## α-Ge, S_Ge–Vac_Ge, at the measured lattice, charge +1, spin 1/2, about Cs symmetry, nucleus: Ge with 3 Ge at 2.46 to 2.48 Å, with the most spin
hybrid DFT (HSE06) results
remark: probably depends on the cell's size; sensitive to the k-mesh; rough, as it's sensitive to the k-mesh; the isotropic part lacks core polarization
⁷³Ge Fermi contact hyperfine interaction: -177 MHz
⁷³Ge dipolar hyperfine constant T (A∥ = a_iso + 2T): -15.3 MHz